| Formula | System | Functional | Result |
|---|---|---|---|
| the third transition state in the aqueous cleavage of the Si-O bond of SiF3-OAl(OH)3⁻ (a cluster model of a silicate of Al) by acid hydrolysis with H3O⁺ | 3 further explicit waters, etchant at 1 mol/L, associative path; at this point: Si-O breaks | ωB97M-V/SMD//B3LYP-D4 | Si–O(leaving group) Wiberg bond index 0.07; central Si atomic charge (IAO) 2.10 e; intrinsic atomic orbital (IAO) charge of the departing oxygen -0.95 e |
| third transition state for cleavage of the Si–O bond in the SiO2 cluster model SiF3-OSiH3 by HF2⁻ in aqueous solution | 1 further explicit water, etchant at 1 mol/L, associative path; at this point: Si-O breaks and 2 H transfers | ωB97M-V/SMD//B3LYP-D4 | Si–O(leaving group) Wiberg bond index 0.07; central Si atomic charge (IAO) 2.04 e; intrinsic atomic orbital (IAO) charge of the departing oxygen -0.89 e |
| TS2 structure on the Si–O cleavage pathway of Si(OH)F2-OSiH3 (a molecular model of SiO2) reacting with H3PO4 in water | 4 further explicit waters, etchant at 1 mol/L, associative path; at this point: H transfer | ωB97M-V/SMD//B3LYP-D4 | Si–O(leaving group) Wiberg bond index 0.46; central Si atomic charge (IAO) 1.97 e; intrinsic atomic orbital (IAO) charge of the departing oxygen -0.90 e |
| intermediate in the aqueous cleavage of the Si-O bond of Si(OSiH3)(CH3)2-OSiH3 (a cluster model of a low-k organosilicate) by F⁻ with NH4⁺ | 3 further explicit waters, etchant at 1 mol/L, its parts already together, associative path; at this point: adduct | ωB97M-V/SMD//B3LYP-D4 | Si–O(leaving group) Wiberg bond index 0.52; central Si atomic charge (IAO) 1.66 e; intrinsic atomic orbital (IAO) charge of the departing oxygen -1.02 e; WBI(Si–F, new bond) 0.33 |
| first transition state in the aqueous cleavage of the Si-O bond of SiH(CH3)2-OSiH3 (a cluster model of a silylated oxide or low-k film) by F⁻ | 3 further explicit waters, etchant at 1 mol/L, associative path; at this point: Si-F forms | ωB97M-V/SMD//B3LYP-D4 | Si–O(leaving group) Wiberg bond index 0.56; central Si atomic charge (IAO) 1.37 e; intrinsic atomic orbital (IAO) charge of the departing oxygen -1.01 e; Si-F WBO (bond being formed) 0.20 |
| the second transition state in the aqueous cleavage of the Si-O bond of Si(OH)3-OSi(OH)2F (a cluster model of SiO2) by HF | 3 further explicit waters, etchant at 1 mol/L, associative path; at this point: H transfer | ωB97M-V/SMD//B3LYP-D4 | Si–O(leaving group) Wiberg bond index 0.37; central Si atomic charge (IAO) 1.93 e; intrinsic atomic orbital (IAO) charge of the departing oxygen -0.91 e |
| the fourth transition state in the aqueous cleavage of the Si-O bond of SiF3-OAl(OH)2(H2O) (a cluster model of a silicate of Al) by HF with H3O⁺ | 3 further explicit waters, etchant at 1 mol/L, its parts already together, associative path; at this point: 2 H transfers | ωB97M-V/SMD//B3LYP-D4 | Si–O(leaving group) Wiberg bond index 0.45; central Si atomic charge (IAO) 1.98 e; intrinsic atomic orbital (IAO) charge of the departing oxygen -0.85 e |
| third transition state in the aqueous cleavage of the Si-O bond of Si(CH3)F2-OSiH3 (a cluster model of a low-k organosilicate) by water (helped by H3PO4) | 3 further explicit waters, etchant at 1 mol/L, associative path; at this point: Si-O breaks and H transfer | ωB97M-V/SMD//B3LYP-D4 | Si–O(leaving group) Wiberg bond index 0.44; central Si atomic charge (IAO) 1.87 e; intrinsic atomic orbital (IAO) charge of the departing oxygen -0.96 e |
| the first transition state in the aqueous cleavage of the Si-O bond of Si(OH)3-OSi(OSiH3)3 (a cluster model of SiO2) by OH⁻ | 3 further explicit waters, etchant at 1 mol/L, associative path; at this point: Si-O forms and H transfer | ωB97M-V/SMD//B3LYP-D4 | Si–O(leaving group) Wiberg bond index 0.58; central Si atomic charge (IAO) 1.87 e; intrinsic atomic orbital (IAO) charge of the departing oxygen -1.03 e; Si-O WBO (bond being formed) 0.30 |
| the first transition state in the aqueous cleavage of the Si-O bond of Si(OH)3-OC2H5 (a cluster model of deposited SiO2) by H3PO4 | 3 further explicit waters, etchant at 1 mol/L, associative path; at this point: Si-O forms and H transfer | ωB97M-V/SMD//B3LYP-D4 | Si–O(leaving group) Wiberg bond index 0.56; central Si atomic charge (IAO) 1.88 e; intrinsic atomic orbital (IAO) charge of the departing oxygen -0.64 e; Si-O WBO (bond being formed) 0.43 |
| first transition state in the aqueous cleavage of the Si-O bond of Si(OH)3-OB(OH)3⁻ (a cluster model of borosilicate glass) by two HF | 3 further explicit waters, etchant at 1 mol/L, its parts already together, associative path; at this point: Si-F forms | ωB97M-V/SMD//B3LYP-D4 | Si–O(leaving group) Wiberg bond index 0.72; central Si atomic charge (IAO) 1.90 e; intrinsic atomic orbital (IAO) charge of the departing oxygen -0.90 e; Si-F WBO (bond being formed) 0.25 |
| second intermediate in the aqueous cleavage of the Si-O bond of SiF3-OHf(OH)3 (a cluster model of a silicate of Hf) by F⁻ | 3 further explicit waters, etchant at 1 mol/L, associative path; at this point: adduct | ωB97M-V/SMD//B3LYP-D4 | Si–O(leaving group) Wiberg bond index 0.68; central Si atomic charge (IAO) 2.05 e; intrinsic atomic orbital (IAO) charge of the departing oxygen -0.86 e |
| third transition state in the aqueous cleavage of the Si-O bond of Si(OH)3-OSn(OH)3 (a cluster model of a silicate of Sn) by water | 3 further explicit waters, in pure water, associative path; at this point: Si-O breaks | ωB97M-V/SMD//B3LYP-D4 | Si–O(leaving group) Wiberg bond index 0.23; central Si atomic charge (IAO) 1.90 e; intrinsic atomic orbital (IAO) charge of the departing oxygen -0.87 e |
| the first transition state in the aqueous cleavage of the Si-O bond of Si(OH)3-OAs(OH)2 (a cluster model of arsenic-doped oxide) by two HF | 3 further explicit waters, etchant at 1 mol/L, its parts already together, associative path; at this point: Si-F forms | ωB97M-V/SMD//B3LYP-D4 | Si–O(leaving group) Wiberg bond index 0.66; central Si atomic charge (IAO) 1.90 e; intrinsic atomic orbital (IAO) charge of the departing oxygen -0.96 e; Si-F WBO (bond being formed) 0.22 |
| transition state in the aqueous cleavage of the Si-O bond of Si(OSiH3)(CH3)2-OSiH3 (a cluster model of a low-k organosilicate) by two HF | 3 further explicit waters, etchant at 1 mol/L, its parts already together, direct path with no adduct; at this point: Si-F forms, Si-O breaks and 5 H transfers | ωB97M-V/SMD//B3LYP-D4 | Si–O(leaving group) Wiberg bond index 0.43; central Si atomic charge (IAO) 1.68 e; intrinsic atomic orbital (IAO) charge of the departing oxygen -0.94 e; Si-F WBO (bond being formed) 0.36 |
| second intermediate in the aqueous cleavage of the Si-O bond of Si(OSiH3)(OH)2-OH (a cluster model of SiO2) by HF with H3PO4 | 3 further explicit waters, etchant at 1 mol/L, its parts already together, associative path; at this point: adduct | ωB97M-V/SMD//B3LYP-D4 | Si–O(leaving group) Wiberg bond index 0.40; central Si atomic charge (IAO) 1.93 e; intrinsic atomic orbital (IAO) charge of the departing oxygen -0.69 e; WBI(Si–F, new bond) 0.49 |
| second transition state of Si-O bond rupture in the wet etching of SiO2 by aqueous HF2⁻ (cluster model SiF3-OSiH3) | no further explicit waters, etchant at 1 mol/L, associative path; at this point: Si-F forms and H transfer | ωB97M-V/SMD//B3LYP-D4 | Si–O(leaving group) Wiberg bond index 0.45; central Si atomic charge (IAO) 2.03 e; intrinsic atomic orbital (IAO) charge of the departing oxygen -0.93 e; Si-F WBO (bond being formed) 0.22 |
| third transition state in the aqueous cleavage of the Si-O bond of SiF3-OTi(OH)3 (a cluster model of a silicate of Ti) by OH⁻ | 3 further explicit waters, etchant at 1 mol/L, associative path; at this point: H transfer | ωB97M-V/SMD//B3LYP-D4 | Si–O(leaving group) Wiberg bond index 0.53; central Si atomic charge (IAO) 1.93 e; intrinsic atomic orbital (IAO) charge of the departing oxygen -0.77 e |
| fourth transition state in the aqueous cleavage of the Si-O bond of SiF3-OSn(OH)3 (a cluster model of a silicate of Sn) by H3PO4 | 3 further explicit waters, etchant at 1 mol/L, associative path; at this point: H transfer | ωB97M-V/SMD//B3LYP-D4 | Si–O(leaving group) Wiberg bond index 0.44; central Si atomic charge (IAO) 1.95 e; intrinsic atomic orbital (IAO) charge of the departing oxygen -0.83 e |
| second intermediate in the aqueous cleavage of the Si-O bond of SiF3-OAl(OH)3⁻ (a cluster model of a silicate of Al) by water (helped by H3PO4) | 3 further explicit waters, etchant at 1 mol/L, associative path; at this point: adduct | ωB97M-V/SMD//B3LYP-D4 | Si–O(leaving group) Wiberg bond index 0.58; central Si atomic charge (IAO) 2.02 e; intrinsic atomic orbital (IAO) charge of the departing oxygen -0.90 e |
| the second intermediate in the aqueous cleavage of the Si-O bond of Si(OH)2F-OSi(OH)3 (a cluster model of SiO2) by water | 1 further explicit water, in pure water, associative path; at this point: adduct | ωB97M-V/SMD//B3LYP-D4 | Si–O(leaving group) Wiberg bond index 0.35; central Si atomic charge (IAO) 1.94 e; intrinsic atomic orbital (IAO) charge of the departing oxygen -0.86 e |
| transition state in the aqueous cleavage of the Si-O bond of SiH2(GeH3)-OH (a cluster model of SiGe) by H3PO4 | 3 further explicit waters, etchant at 1 mol/L, direct path with no adduct; at this point: Si-O forms, Si-O breaks and 3 H transfers | ωB97M-V/SMD//B3LYP-D4 | Si–O(leaving group) Wiberg bond index 0.66; central Si atomic charge (IAO) 0.87 e; intrinsic atomic orbital (IAO) charge of the departing oxygen -0.87 e; Si-O WBO (bond being formed) 0.08 |
| the first transition state in the aqueous cleavage of the Si-O bond of Si(OH)2-O in the ring Si(OH)2O(SiH2O)2 (a cluster model of strained SiO2) by F⁻ with NH4⁺ | 3 further explicit waters, etchant at 1 mol/L, its parts already together, associative path; at this point: Si-F forms | ωB97M-V/SMD//B3LYP-D4 | Si–O(leaving group) Wiberg bond index 0.65; central Si atomic charge (IAO) 1.90 e; intrinsic atomic orbital (IAO) charge of the departing oxygen -1.03 e; Si-F WBO (bond being formed) 0.20 |
| first transition state in the aqueous cleavage of the Si-O bond of Si(CH2SiH3)(OH)2-OSiH3 (a cluster model of a low-k film or a silane's monolayer) by HF2⁻ | 3 further explicit waters, etchant at 1 mol/L, associative path; at this point: Si-F forms | ωB97M-V/SMD//B3LYP-D4 | Si–O(leaving group) Wiberg bond index 0.60; central Si atomic charge (IAO) 1.79 e; intrinsic atomic orbital (IAO) charge of the departing oxygen -1.04 e; Si-F WBO (bond being formed) 0.26 |
| fourth TS on the aqueous pathway for F⁻-induced Si–O bond cleavage in the Si(OH)F2–OSiH3 cluster representing SiO2 | 4 further explicit waters, etchant at 1 mol/L, associative path; at this point: H transfer | ωB97M-V/SMD//B3LYP-D4 | Si–O(leaving group) Wiberg bond index 0.44; central Si atomic charge (IAO) 1.92 e; intrinsic atomic orbital (IAO) charge of the departing oxygen -0.93 e |
| first transition state in the aqueous cleavage of the Si-O bond of SiF3-OZr(OH)3 (a cluster model of a silicate of Zr) by HF2⁻ | 3 further explicit waters, etchant at 1 mol/L, associative path; at this point: Si-F forms | ωB97M-V/SMD//B3LYP-D4 | Si–O(leaving group) Wiberg bond index 0.88; central Si atomic charge (IAO) 2.06 e; intrinsic atomic orbital (IAO) charge of the departing oxygen -0.96 e; Si-F WBO (bond being formed) 0.14 |
| third intermediate (INT3) in the aqueous H3PO4 cleavage of the Si-O bond of Si(OSiH3)F2-OSiH3, a cluster model of SiO2 | 3 further explicit waters, etchant at 1 mol/L, associative path; at this point: adduct | ωB97M-V/SMD//B3LYP-D4 | Si–O(leaving group) Wiberg bond index 0.40; central Si atomic charge (IAO) 1.99 e; intrinsic atomic orbital (IAO) charge of the departing oxygen -0.84 e |
| the intermediate in the aqueous cleavage of the Si-O bond of Si(CH2Cl)(CH3)2-OSiH3 (a cluster model of a silylated oxide or low-k film) by OH⁻ | 3 further explicit waters, etchant at 1 mol/L, associative path; at this point: adduct | ωB97M-V/SMD//B3LYP-D4 | Si–O(leaving group) Wiberg bond index 0.37; central Si atomic charge (IAO) 1.51 e; intrinsic atomic orbital (IAO) charge of the departing oxygen -1.02 e |
| second transition state of Si-O bond rupture in the wet etching of SiO2 by aqueous OH⁻ (cluster model Si(OSiH3)(OH)2-OSiH3) | 1 further explicit water, etchant at 1 mol/L, associative path; at this point: Si-O breaks | ωB97M-V/SMD//B3LYP-D4 | Si–O(leaving group) Wiberg bond index 0.24; central Si atomic charge (IAO) 1.88 e; intrinsic atomic orbital (IAO) charge of the departing oxygen -1.06 e |
| first intermediate in the aqueous cleavage of the Si-O bond of SiF3-OSn(OH)3 (a cluster model of a silicate of Sn) by acid hydrolysis with H3O⁺ | 3 further explicit waters, etchant at 1 mol/L, associative path; at this point: adduct | ωB97M-V/SMD//B3LYP-D4 | Si–O(leaving group) Wiberg bond index 0.73; central Si atomic charge (IAO) 1.98 e; intrinsic atomic orbital (IAO) charge of the departing oxygen -1.03 e |
| the second transition state in the aqueous cleavage of the Si-O bond of Si(NH2)(OH)2-OSiH3 (a cluster model of silicon oxynitride) by HF with HCl | 3 further explicit waters, etchant at 1 mol/L, its parts already together, associative path; at this point: H transfer | ωB97M-V/SMD//B3LYP-D4 | Si–O(leaving group) Wiberg bond index 0.47; central Si atomic charge (IAO) 1.91 e; intrinsic atomic orbital (IAO) charge of the departing oxygen -0.90 e |
| second transition state in the aqueous cleavage of the Si-O bond of SiH(CH3)2-OSiH3 (a cluster model of a silylated oxide or low-k film) by water (helped by H3PO4) | 3 further explicit waters, etchant at 1 mol/L, associative path; at this point: Si-O breaks and H transfer | ωB97M-V/SMD//B3LYP-D4 | Si–O(leaving group) Wiberg bond index 0.19; central Si atomic charge (IAO) 1.35 e; intrinsic atomic orbital (IAO) charge of the departing oxygen -0.87 e |